Simulation summary

Formula  Symmetry  Theory  Calculated bandgap energy [eV]
Ge1 Te3 Zr1  Pnma  r2SCAN+D4  0.19